At the PBEsol level, Cs2SnBrCl3I2 (Fmm2) shows a V/N of 35.9 A^3/atom.
At the WC level, B4 Hf1 Y1 (Pmmm, orthorhombic) shows a V/N of 10.8 A^3/atom.